SrGaSi (11-20) (P-6m2, no. 187), 4.2 Å thick layer
functional: hybrid DFT (HSE06)
remark: doubtful: it includes the strain energy of another functional's geometry
surface energy γ: 0.91 J m⁻²

Mg2Pt (101) (I4/mcm, no. 140), 6.3 Å thick layer
functional: rMS-RPBEl
remark: doubtful: it includes the strain energy of another functional's geometry
surface energy γ: 1.19 J m⁻²

Lu3AlO6 (R-3, no. 148), neutral native lutetium interstitial, 40-atom simulation cell
functional: DFT (r2SCAN)
calculated width of the largest electronic gap close to EF: 2.999 eV
calculated HOMO-LUMO energy gap ΔEHL: 1.252 eV

LaYInGa (P4mm)
functional: optPBE-vdW
near-Fermi-level density of states (DOS, window half-width ≈ 0.2 eV): 0.651 states/eV per atom
⟨vF⟩: 3.537 10⁵ m/s